First-principles data

BaCaCuO3 in C2/m, (100) surface, ending in BaCaO2 over Cu2O2, from the bulk band edges by HSE06 => electron affinity 0.98 eV
AgDySe₂(010) surface in P2₁2₁2₁, top layer Se, then Se and DyAg, from the bulk band edges by HSE06 (remark: 4f levels left out) => electron affinity 4.31 eV
O₃ScY(0001) surface in R3̄, top layer Y, then 3 O, from the bulk band edges by HSE06 => electron affinity -1.60 eV
BrI₃Ti₂ in Pmn2₁ by r²SCAN+U+rVV10 => M_tot (monolayer) 0.00 μB per formula unit, geometric thickness of one layer (without vdW radii) 3.42 Å, lattice strain on going from bulk to free-standing monolayer 0.0 %, basal spacing of the crystal 6.74 Å, distance of closest approach between atoms of different layers 4.12 Å